1. RuCuAl3 [I4mm], neutral O interstitial, 25-atom cell, from the pure elements: GGA-PBEsol E_form -2.35 eV
2. LaPtSi2 (lanthanum platinum silicide) [#63], neutral lanthanum monovacancy, 32-atom cell, μ_i = μ_i(pure element): LDA (remark: doubtful: it includes the strain energy of another functional's geometry) E_form 5.09 eV
3. Sc3Cu4Si2 [P-62m], neutral Cu-on-Si antisite, 27-atom cell, from the pure elements: r²SCAN E_form 1.83 eV
4. Hg2Zn2OF6 [Fd-3m], neutral Hg-on-Zn antisite, 44-atom cell, from the pure elements: HSE (remark: doubtful: it includes the strain energy of another functional's geometry) E_form 4.07 eV
5. HfZr5NbN7 [R3m], neutral Zr vacancy (site 5 of 5), 42-atom cell, from the pure elements: PET-OMAD-S (machine-learned potential) E_form 3.27 eV
6. Ga2AlTe3 (gallium aluminum telluride) [#12], neutral tellurium monovacancy (next to 3 Ga), 36-atom cell, μ_i = μ_i(pure element): rVV10 E_form 2.18 eV
7. Ti2Co2Ni2GaAl [#115], neutral titanium monovacancy (site 2 of 2), 32-atom cell, μ_i = μ_i(pure element): GGA-PBEsol E_form 3.11 eV
8. KVS2O8 [#12], neutral interstitial vanadium, 36-atom cell, μ_i = μ_i(pure element): mBEEF (remark: doubtful: it includes the strain energy of another functional's geometry) E_form 0.08 eV